## SrAg2F8 (I-4)
DFT (r2SCAN) results
heat of formation: -2.05 eV per atom

## CuAl2Se3I (Cm)
r²SCAN+rVV10 shifted to the HSE06 gap results
refractive index n along [010] at λ = 589 nm: 2.48
RI at 589 nm (vibration direction 4° from a): 2.51
refractive index approximately perpendicular to (001) at a wavelength of 589 nm: 2.55

## AuCu6Zn2 (#12)
DFT (r2SCAN) results
elastic constant C44: 77.7 GPa
elastic constant C55: 40.3 GPa
elastic constant C66: 71.0 GPa
elastic constant C15: 20.4 GPa
elastic constant C25: 1.2 GPa
elastic constant C35: -20.7 GPa

## Mn2SeTe2 (#166)
r²SCAN+rVV10 results
unscreened plasma energy of the conduction electrons: 3.35 eV
lowest bare plasma energy over all polarisations: 2.61 eV
lowest plasmon frequency: 17.32 eV
−Re(ε)/Im(ε) at a wavelength of 633 nm: 0.04
opaque-surface solar absorptance α_sol: 52 %
luminous transmittance of a 10 nm thick film: 45 %